DFT results

Task: estimate the rigid-ion Morse (force field) result for SrCa2O3 in P-3m1.
Answer: shear modulus (Hill average) 56.26 GPa, Young's modulus (Hill average) 142.8 GPa, elastic constant C11 172.4 GPa, elastic constant C12 58.20 GPa, elastic constant C13 76.86 GPa and elastic constant C33 157.7 GPa